1. SnGeSi$_{4}$ (P$\bar{1}$): PBE theoretical band gap E$_{g}$ 0.47 eV
2. ordered GeS$_{0.2}$Se$_{0.4}$Te$_{0.4}$ (010) (Cm), 8.0 Å thick film: PBEsol average nearest-neighbor distance 2.595 Å, slab thickness between the outermost nuclei 6.485 Å, minimum interatomic distance 2.434 Å
3. beta-Cu2HgI4 (I-42m), (101) surface, 10.8 Å film: PBEsol IP 5.20 eV
4. CdTe (cadmium telluride), (110) face, 13.8 Å thick film: PET-OMat-S (machine-learned potential) γ$_{surf}$ 0.19 J/m^2
5. 1T-SnSSe, substitutional As on the S site, site fraction 1/9: PBE+D3(BJ) ΔE$_{sub}$ 1.58 eV
6. CoNi$_{2}$Sn$_{2}$S$_{2}$ (cobalt nickel tin sulfide) (C2/m): PBEsol heat of formation -0.45 eV per atom
7. ordered Ba$_{0.75}$Sr$_{0.25}$Si$_{2}$ (R32), neutral H in an interstitial position, relative to the pure elements, supercell of 24 atoms: PBE+D3(BJ) (remark: doubtful: it includes the strain energy of another functional's geometry) E$_{form}$ 0.11 eV
8. Al$_{4}$P$_{2}$S$_{3}$, (11$\bar{2}$0)-cut slab, thickness t ≈ 8 Å (ordered-cell indices), Se substitution at the outermost S sites: PBE average nearest-neighbor distance 2.354 Å, thickness t measured between outermost atomic centres 9.120 Å, nearest-neighbor distance between a substituted site and the rest of the film 2.461 Å